Simulation summary

InRh2Te [P21/c]
functional: r²SCAN
net spin moment: 0.00 μ_B/atom

Be [P63/mmc]
functional: r²SCAN
net spin moment: 0.00 μ_B/atom